Simulation summary

Task: estimate the r2SCAN on r2SCAN+rVV10 geometries result for an N atom (bonded to 2 C and Zr, and to Zr of the surface; one of 3 alike) of intact adsorbed ZrCp(NMe2)3 on ZrO2(-111) (monoclinic, clean surface) (θ = 0.75 nm⁻²).
Answer: Bader effective charge of nitrogen in the ground state -1.28 e, atoms-in-molecules (AIM) charge on N with the core vacancy present and its charge counted -1.21 e, ΔN_Bader of the adsorbate (core-hole state minus ground state, overestimates charge transfer) 0.20 and initial-state N 1s CLS range over like atoms (max − min) 0.38 eV

Task: estimate the r2SCAN on r2SCAN+rVV10 geometries result for an N atom (in C4H12NSi; bonded to 2 C and Si; accepting an H bond from O) of the adsorbed product of the step O-H* + SiH2(NEt2)2 → O-SiH2(NEt2)* + HNEt2 on Ge(100)-(2×1), with one OH and one H on each dimer, and every OH on the same side of the row (coverage 0.78 per nm²) (remark: the product may have lower forms).
Answer: Bader effective charge of nitrogen in the ground state -1.53 e, atoms-in-molecules (AIM) charge on N with the core vacancy present and its charge counted -1.33 e and ΔN_Bader of the adsorbate (core-hole state minus ground state, overestimates charge transfer) 0.15

Q: What does r2SCAN meta-GGA give for an additional N atom in a-Ta50Si20N30 (in one cell, at the highest saddle of the easiest endless path, with nearby atoms Si 1.70, Si 1.78, Ta 2.11, Ta 2.19 Å away) (remark: a learned potential made the glass)?
A: The Bader effective charge of N is -2.12 e, the approximate partial volume of N is 9.9 Å³ and the max. displacement u_max of the host atoms (reached by Si) is 0.39 angstrom.

Task: estimate the r2SCAN meta-GGA result for a substitutional germanium impurity at the gallium site paired with a substitutional calcium impurity at the gallium site (Ge_Ga–Ca_Ga) in wurtzite gallium(III) nitride (defect charge of 0).
Answer: Bader charge of one N atom 1.3 Å from the defect center -1.67 e, Bader charge of one N atom 2.0 Å from the defect center -1.61 e, average Bader charge of 2 N atoms 2.8 Å from the defect center -1.67 e, Bader charge of one Ga atom 2.8 Å from the defect center 1.61 e, average Bader charge of 2 N atoms 3.1 Å from the defect center -1.61 e and Bader charge of one Ga atom 3.5 Å from the defect center 1.61 e

Q: What does r2SCAN on r2SCAN+rVV10 geometries give for an N atom (in C2H6N; bonded to 2 C, and to 2 Re of the surface) of the adsorbed product of the step SiMe3(NMe2) → SiMe3* + NMe2* on clean Re(0001) surface (θ = 0.95 nm⁻²) (remark: the product may have lower forms)?
A: The Bader effective charge of nitrogen in the ground state is -1.13 e, the atoms-in-molecules (AIM) charge on N with the core vacancy present and its charge counted is -1.15 e and the ΔN_Bader of the adsorbate (core-hole state minus ground state, overestimates charge transfer) is 0.62.

Q: What does r2SCAN on r2SCAN+rVV10 geometries give for an N atom (bonded to H and 2 C) of intact adsorbed imidazole on surface-hydroxylated anatase TiO2(001) (4.7 OH_t/nm²) (θ = 0.78 nm⁻²) (remark: the real surface's full reconstruction is left out)?
A: The Bader effective charge of nitrogen in the ground state is -1.34 e, the atoms-in-molecules (AIM) charge on N with the core vacancy present and its charge counted is -1.23 e and the ΔN_Bader of the adsorbate (core-hole state minus ground state, overestimates charge transfer) is 0.13.

Task: estimate the r2SCAN on r2SCAN+rVV10 geometries result for an N atom (bonded to 2 C and Ta, and to Si of the surface; one of 2 alike) of intact adsorbed Ta(NtBu)(NEt2)3 on p(2×2) asymmetric-dimer reconstruction of clean Si(100) (θ = 0.42 nm⁻²) (remark: at best metastable, as a reacted form is lower).
Answer: Bader effective charge of nitrogen in the ground state -1.46 e, atoms-in-molecules (AIM) charge on N with the core vacancy present and its charge counted -1.30 e, ΔN_Bader of the adsorbate (core-hole state minus ground state, overestimates charge transfer) 0.27 and initial-state N 1s CLS range over like atoms (max − min) 0.12 eV

Task: estimate the r2SCAN meta-GGA result for N trapped at a vacancy of Ti in Ti5Si3 (P63/mcm) (the lowest of the inequivalent Ti sites, N next to 5 Ti).
Answer: net Bader charge of nitrogen -1.68 e and N Bader volume 12.9 Å³